Simulation summary

Formula	Case	Functional	Remark	¹⁷O quadrupolar coupling constant C_Q [MHz]	Quadrupole asymmetry parameter η
InGaZnO4 (amorphous)	O atom (bonded to 1 Ga and 2 Zn; to 1 In, 1 Ga and 2 Zn without the defect; 2.96 Å from the defect) at an O vacancy holding one H (charge +1; as H on metal; the missing O was bonded to 1 Ga and 2 Zn; nearest metals Ga at 1.7 Å, Zn at 2.2 Å, Zn at 2.3 Å, Ga at 3.2 Å and Ga at 3.4 Å)	r2SCAN	such values missed their lab check; a learned potential made the glass; the sign means little, as η is near 1	3.65	0.90